Computed values

* K2CdO2 (space group I4/mmm): PBEsol bulk modulus 32 GPa
* tetragonal CdPt3 (space group P4/mmm, no. 123): BEEF-vdW bulk modulus 167 GPa